Calculated properties

We ran ωB97M-V//ωB97X-D3(BJ) on the removal of one oxygen atom from an isolated RuOBr2 molecule to leave RuBr2 (remark: not checked against measurements; unsure, as CCSD(T) disagrees; a ground state's spin is unsure) and found that its bond dissociation energy at 0 K is 4.09 eV.